Calculated properties

clean amorphous InGaZnO4 surface, O atom (bonded to C, and to Zn of the surface) of intact adsorbed acetic acid, surface coverage 0.86 nm⁻²; r2SCAN ΔSCF on r2SCAN+rVV10 geometries (remark: not checked against measurements; one small patch, and a learned potential made the glass; at best metastable, as a reacted form is lower); O 1s binding energy shift relative to O bonded to C in gas-phase AcOH -0.21 eV; initial-state O 1s chemical shift referenced to C-bonded O in the free AcOH molecule 1.41 eV; core-hole screening part of the O 1s CLS relative to O bonded to C in an isolated AcOH molecule -1.62 eV